Simulation summary

We ran DFT (r2SCAN) on B22C7 (space group No. 1) and found that its volumetric mass density is 2.62 g/cm3, its energy relative to the most stable decomposition products is 38 meV/atom and its E_coh per atom is 6.62 eV/atom. We ran DFT (r2SCAN) on ZrNiAs2 (zirconium nickel arsenide) (space group No. 122) and found that its volumetric mass density is 7.18 g/cm3, its energy relative to the most stable decomposition products is 303 meV/atom, its E_coh per atom is 4.55 eV/atom and its N(EF) is 0.57 per eV per atom. We ran DFT (r2SCAN) on Ni3Cu3Te (nickel copper telluride) (space group No. 12) and found that its volumetric mass density is 8.40 g/cm3, its energy relative to the most stable decomposition products is 27 meV/atom, its E_coh per atom is 4.02 eV/atom and its N(EF) is 0.66 per eV per atom. When MgTaSbO6 (space group No. 60) is calculated with r2SCAN+rVV10, the volumetric mass density is 7.08 g/cm3, the energy relative to the most stable decomposition products is 15 meV/atom and the E_coh per atom is 5.93 eV/atom. When Sr3ZrO5 (strontium zirconium oxide) (space group No. 5) is calculated with DFT (r2SCAN), the volumetric mass density is 4.97 g/cm3, the energy relative to the most stable decomposition products is 46 meV/atom and the E_coh per atom is 6.08 eV/atom. When Ba4As2Te (space group No. 62) is calculated with r2SCAN+rVV10, the volumetric mass density is 4.93 g/cm3, the energy relative to the most stable decomposition products is 39 meV/atom and the E_coh per atom is 4.08 eV/atom. When Sb2SiS6 (space group No. 43) is calculated with DFT (r2SCAN), the volumetric mass density is 3.03 g/cm3, the energy relative to the most stable decomposition products is 1 meV/atom and the E_coh per atom is 3.47 eV/atom. We ran r2SCAN+rVV10 on MgSb2SiTe6 (space group No. 147) and found that its volumetric mass density is 5.62 g/cm3, its energy relative to the most stable decomposition products is 35 meV/atom, its E_coh per atom is 3.00 eV/atom and its N(EF) is 0.32 per eV per atom. When LaThC (lanthanum thorium carbide) (space group No. 164) is calculated with r2SCAN+rVV10, the volumetric mass density is 8.52 g/cm3 and the E_coh per atom is 6.34 eV/atom. We ran r2SCAN+rVV10 on R-Nb2O5 and found that its volumetric mass density is 4.53 g/cm3 and its E_coh per atom is 6.87 eV/atom. Experimentally, Nb2O5 (phase not stated) has a density of 4.55 g/cm³ and a cohesive energy of 6.85 eV per atom (atomization enthalpy at 298 K, from measured heats, thermochemical cycle). We ran DFT (r2SCAN) on PdAs2 (palladium arsenide) (space group No. 205) and found that its volumetric mass density is 7.77 g/cm3, its energy relative to the most stable decomposition products is -97 meV/atom, its E_coh per atom is 3.63 eV/atom and its N(EF) is 0.15 per eV per atom. Experimentally, it has a density of 7.9 g/cm³. We ran r2SCAN+rVV10 on BiTeS4 (space group C2) and found that its volumetric mass density is 5.17 g/cm3, its energy relative to the most stable decomposition products is 38 meV/atom and its E_coh per atom is 3.04 eV/atom.